First-principles data

| crystal | symmetry | system | theory | calculated minimum direct band gap [eV] | observed |
|---|---|---|---|---|---|
| LaRb3Br6 | C2/m | - | EV93 | 3.986 | - |
| bct Si | I4/mmm | at 2 GPa | SCC-DFTB (tight binding) | 1.353 | Si (Fd-3m) at ambient pressure: smallest direct gap = 3.45 eV (low temperature) |